Calculations on an ordered monolayer of the thiol C12H26S (R-SH → RS* + ½ H2, R = dodecyl) on unmodified copper (111) (3.64 molecules per nm², 1 per cell) with rev-vdW-DF2 (remark: not checked against measurements; without the metal adatoms that real thiolates bind) yield a grafting energy per molecule from the vapour onto the ungrafted surface (favourable when negative) of -2.07 eV and a SAM formation energy per area vs the unfunctionalized surface and gas-phase precursor (favorable when negative) of -7.6 eV/nm².